Formula & Space group & Case & Functional & Remark & Result & experimental value \\
\hline
rock-salt NaBr & Fm-3m & -1% uniaxial strain along [110] & GW (G0W0@PBE) & - & calculated Eg 6.7 eV & unstrained NaBr (rock-salt, Fm-3m): band gap = 7.5 eV (approximate) \\
Ti₂TaMo₃ intermetallic & Cmm2 & - & DFT-PBEsol & - & bulk modulus B0 200 GPa & - \\
LuFeNO & P4/mmm & - & WC & - & net magnetic moment μ 1.0 μ_B/atom & - \\
Ta₂RuNiSn₂ intermetallic & I4̄2d & - & DFT-PBEsol & without LO-TO splitting & highest Γ-point phonon frequency 256 cm⁻¹ & - \\